Ti₁₂InSn₃ (space group Pmmm, No. 47), neutral V_Sn (site 1 of 2), pure-element reservoirs, 32-atom supercell / DFT (PBEsol) / formation energy 4.37 eV
Sc4PtNi2Au (space group R-3m), (11-20) surface, 4.6 Å film / r2SCAN meta-GGA / work function 3.35 eV
TlCdAsBr6 (space group P312), (11-20) surface, 13.9 Å film / r2SCAN meta-GGA / surface energy 0.08 J/m2
TbPtP (space group P-6m2) / DFT (PBEsol) / calculated band gap 0.00 eV
(100) Co₅Pd₂ surface (space group C2/m, No. 12), 8.4 Å thick layer / HSE06 hybrid DFT / work function 4.28 eV
KLiPdCl₆ (space group P312, No. 149) / DFT (PBEsol) / lowest optical phonon at the zone centre (negative if imaginary) 37.58 cm⁻¹
ScPtPdZn (space group I4̄m2, No. 119), neutral Pd_Sc, 32-site supercell / DFT (PBEsol) / density of states within about 0.4 eV of the Fermi level 0.334 states/eV per atom
Ga8Se3S5 (space group P1), neutral Ga vacancy (site 2 of 8), 32-atom cell / r²SCAN+D3(BJ) (remark: doubtful: the moment doesn't fit the electron count, so bands are partly filled on this k-mesh) / calculated widest gap near the Fermi level 0.946 eV / calculated gap between filled and empty levels 0.000 eV
(101) MgV₂Rh₃ surface (space group P4/mmm, No. 123), 10.9 Å thick layer / HSE06 hybrid DFT / calculated band gap 0.00 eV
(010) Cu₃O₂F₂ surface (space group P2₁/c, No. 14), 9.0 Å thick layer / HSE06 hybrid DFT / calculated band gap 2.97 eV
Ba₂CuO₃ (space group Immm, No. 71) / r2SCAN meta-GGA / density of states within about 0.2 eV of the Fermi level 0.114 states/eV per atom
(110) TaNb₉ surface (space group P4/mmm, No. 123), 6.9 Å thick layer / DFT (PBEsol) / calculated band gap 0.00 eV